First-principles data

According to ωB97X-D3(BJ), gaseous SnMe3(NiPr2)⁻ (doublet, anion of: (diisopropylamido)trimethyltin) (remark: the ion is at best metastable) has a highest Hirshfeld spin density on any one methyl ligand of 0.23 and a summed Hirshfeld spin population over the diisopropylamido ligand atoms of 0.29.
At the ωB97X-D3(BJ) level, gaseous SiMe3(hfac)⁻ (doublet, anion of: (hexafluoroacetylacetonato)trimethylsilane) shows a highest Hirshfeld spin density on any one methyl ligand of 0.01 and a stockholder spin population of the hfac ligand of 0.98.